Simulation summary

monoclinic Ga<sub>2</sub>Al<sub>2</sub>P<sub>3</sub>Sb [C2] by optB88-vdW (remark: doubtful: it includes the strain energy of another functional's geometry) → enthalpy of formation -0.4 eV per atom
tetragonal In<sub>2</sub>STe<sub>2</sub> [I4<sub>1</sub>md] by MACE-MPA-0 (machine-learned potential) → enthalpy of formation -0.4 eV per atom
orthorhombic BaSrMg<sub>2</sub>SiGe [Imm2] by PET-OMat-S (machine-learned potential) → enthalpy of formation -0.5 eV per atom
tetragonal Cs<sub>2</sub>TaOBr<sub>4</sub>Cl [I4mm] by PBEsol → enthalpy of formation -1.8 eV per atom
tetragonal VMnAl [I4mm] by HSE06 → enthalpy of formation 0.2 eV per atom
SnWMoSe6 [Cm] by r2SCAN+rVV10 → enthalpy of formation -0.4 eV per atom
monoclinic NiPtPd<sub>8</sub>Bi<sub>2</sub> [C2/m] by HSE06 → enthalpy of formation -0.3 eV per atom
cubic V<sub>6</sub>SnSb [Pm-3] by r2SCAN → enthalpy of formation -0.2 eV per atom